indium-doped tetragonal ZrO2 (space group P42/nmc) with In on 12.5% of its cation sites and compensating vacancies on 3.12% of its O sites, stress-free, Zr28In4O62 SQS supercell, one configuration / HSE06 on r²SCAN+rVV10 geometries (remark: not checked against measurements) / calculated band gap (counting any defect levels): 4.87 eV
Pca2_1 ZrO2:(La,Y) with 3.12% La and 3.12% Y on the cation sublattice and 1.56% charge-compensating V_O on the O sublattice, stress-free, Zr30LaYO63 SQS supercell, one configuration / DFT-HSE06 (remark: not checked against measurements) / calculated band gap (counting any defect levels): 4.92 eV
ZrO2 (polar orthorhombic Pca2₁) doped with Sr on 3.12% of the cation sublattice and charge-balanced by vacancies on 1.56% of O sites, film orientation (001), biaxial strain 0%, one Zr31SrO63 SQS, switching path: uniform, polar ↔ spacer layer swap / HSE06 on r²SCAN+rVV10 geometries / calculated band gap (at the transition state): 5.28 eV
180° wall between polar domains on the (11-20) plane of wurtzite MgS, armchair-type inversion domain boundary (IDB) / r²SCAN+rVV10 (remark: not checked against measurements; small changes of the gap are unreliable) / calculated band gap (of a single domain, on the supercell's k-mesh): 4.12 eV / calculated band gap (with the walls, on the supercell's k-mesh): 4.05 eV / VBM energy measured from the VBM of a single domain: 0.08 eV / conduction band edge relative to a single domain's: 0.01 eV
polar orthorhombic (Pca21) HfO2 with Mo on 6.25% of the cation sites and compensating vacancies on 3.12% of the cation sites, stress-free, one quasi-random Hf29Mo2O64 cell / HSE06 on r²SCAN+rVV10 geometries (remark: not checked against measurements) / calculated band gap (counting any defect levels): 3.04 eV
tetragonal (P42/nmc) Hf0.5Zr0.5O2 doped with 18.8 at.% Si (cation basis), stress-free, Hf13Zr13Si6O64 SQS supercell, one configuration / DFT-HSE06 (remark: not checked against measurements; the tetragonal cell is distorted, and is tetragonal only on average) / calculated band gap (counting any defect levels): 5.60 eV
Hf0.5Zr0.5O2 (polar orthorhombic Pca2₁) doped with La on 6.25% of the cation sublattice and charge-balanced by vacancies on 1.56% of O sites, (111) layer under equibiaxial strain of +3%, one Hf15Zr15La2O63 special quasi-random cell, domain-wall-free switching through Pbcm with oxygen displaced across the cation layers / HSE06 on r²SCAN+rVV10 geometries / calculated band gap (at the transition state): 5.13 eV
brookite TiO2 with 2 Gd for Ti and 1 O vacancy in 8 formula units, lowest arrangement found, stress-free, space group P-1 / HSE06 on r²SCAN+rVV10 geometries (remark: not checked against measurements; the brookite cell is partly reconstructed; the brookite cell's phonons weren't tested; 4f levels left out) / calculated band gap: 4.27 eV
Gd-doped antipolar orthorhombic Pbca Hf0.5Zr0.5O2 with 12.5% Gd on the cation sites and 3.12% charge-compensating O vacancies on the O sites, stress-free, Hf14Zr14Gd4O62 SQS supercell, one configuration / DFT-PBEsol (remark: not checked against measurements; 4f levels left out) / calculated band gap (counting any defect levels): 3.72 eV
HfO2 with the monoclinic P21/c structure and 6.25% cationic substitution by Sn, stress-free, Hf30Sn2O64 SQS supercell, one configuration / DFT-HSE06 (remark: not checked against measurements) / calculated band gap (counting any defect levels): 5.38 eV
ZrO2 (polar orthorhombic Pca2₁) doped with K on 6.25% of the cation sublattice and charge-balanced by vacancies on 4.69% of O sites, stress-free, Zr30K2O61 SQS supercell, one configuration / DFT-HSE06 (remark: not checked against measurements; a more distorted form of the stress-free polar phase is lower) / calculated band gap (counting any defect levels): 5.13 eV
a (001) superlattice of rock-salt MgO and CaO, 3 and 1 cation planes in turn, stress-free, space group P4/mmm / DFT-PBEsol (remark: not checked against measurements) / calculated band gap: 3.73 eV
polar o-ZrO2 with 6.25% of the cations replaced by Ti, (001) film, -3% biaxial strain, Zr30Ti2O64 SQS cell, homogeneous polarization switching via the tetragonal phase / HSE06 on r²SCAN+rVV10 geometries / calculated band gap (at the transition state): 4.72 eV
antipolar orthorhombic (Pbca) HfO2 with Si on 6.25% of the cation sites, clamped to the polar phase's (001) plane at 0% biaxial strain, in its own lowest orientation, one quasi-random Hf30Si2O64 cell / DFT (LDA) (remark: not checked against measurements) / calculated band gap (counting any defect levels): 3.75 eV
wurtzite Ga0.75Sc0.25N with Gd on 16.7% of the cation sites, stress-free, one quasi-random Ga28Sc12Gd8N48 cell / HSE06 on r²SCAN+rVV10 geometries (remark: this method missed its lab check; 4f levels left out) / calculated band gap (counting any defect levels): 3.31 eV
bilayer of α-In2Se3-type Ga2Se3 (fourfold side down) on α-In2Se3-type Ga2Se3 (fourfold side up) in AcBbA CbBaC stacking, stacking sequence read from the bottom up, capital letters denote anions / HSE06 on r²SCAN+rVV10 geometries (remark: not checked against measurements) / calculated band gap: 1.65 eV